Calculations on the reaction O-Zr(C5H5)(NMe2)2* + H2O → O-Zr(C5H5)(NMe2)(OH)* + HNMe2 (co-reactant's ligand exchange; following O-H* + ZrCp(NMe2)3 → O-Zr(C5H5)(NMe2)2* + HNMe2; the grafted Zr is bonded to two O and one OH of the surface) on hydroxylated monoclinic ZrO2(001), with 7.5 bridging OH per nm² (1.07 nm² cell) with rev-vdW-DF2//r²SCAN+rVV10 (remark: r2SCAN+rVV10 missed its lab check on barriers; a higher saddle may lie on the way; the barrier may be largely the molecule's release from another site; the path ends above the lowest product, and the step's own rise may be far lower) yield an overall ΔE‡ including the desorption step (greatest rise from any state to any that follows it) of 0.82 eV. With BEEF-vdW on rev-vdW-DF2 geometries, we obtain for an ordered monolayer of the thiol C7H8S (R-SH → RS* + ½ H2, R = benzyl) on bare Ag(111) (3.47 molecules per nm², 1 per cell) (remark: not checked against measurements; without the metal adatoms that real thiolates bind) a reaction energy per molecule relative to the uncoated surface and gas-phase molecules (negative = favorable) of -0.50 eV. Calculations on adsorbed Si2H6 on Si-terminated CoSi2(111) carrying 9.9 pre-adsorbed Cl per nm² (periodic surface cell of 1.12 square nanometres) with rev-vdW-DF2 (remark: the surface itself rearranges; the layer has a lower arrangement that the search missed; may include a further rebuilding of the surface) yield a d_max(Si-H) within the adsorbate of 1.50 Å and a Si–Si bond length in the adsorbate of 2.34 Å. With DD-r²SCAN, we obtain for the Mg–Fe complex (Mg_Ga–Fe_Ga) in monoclinic Ga2O3 (most stable configuration of each charge state) (remark: not checked against measurements) a (0/−) charge transition level above the VBM of 1.53 eV, a pressure coefficient of the (0/-1) charge transition level with respect to the valence band edge of 19 meV/GPa and a pressure coefficient of the energy separation from the (0/-1) level up to the CBM of 26 meV/GPa.